Computed values

r2SCAN+rVV10 run on monoclinic Mn3Co2IrSi6 (C2/m) (remark: doubtful: it includes the strain energy of another functional's geometry) finished: energy of mixing from MnCoSi2 and MnIrSi2 in the P4/mmm structure = 16.05 meV/atom